Task: estimate the optB88-vdW//r2SCAN+rVV10 result for the reaction Hf(NEtMe)4 → HfC12H32N4(H)* (in which the surface's O-H bond parts, with what it took from the surface in brackets; Hf(NEtMe)4 = tetrakis(ethylmethylamido)hafnium) on amorphous HfO2 with 6.7×10¹⁴ OH/cm² (in-plane cell area 1.19 nm²) (remark: r2SCAN+rVV10 missed its lab check on barriers; crowded by its periodic images; includes a rearrangement of the surface; one patch of a glass that a learned potential made).
Answer: transition-state energy relative to the adsorbed state 0.50 eV

Q: What does rev-vdW-DF2//r2SCAN+rVV10 give for H2 adsorbed on TiN(111), with a full layer of O in the places of the next N, and H on one O in three, carrying the product of O-H* + Ru(tmm)(CO)3 → O-Ru(CO)3(tmm·H)* (in-plane cell area 0.93 nm²) (remark: not checked against measurements; the precursor's own reaction is doubtful; the reference surface relaxed to a lower form)?
A: The energy change on adsorption of the intact molecule (negative if bound) is -0.11 eV.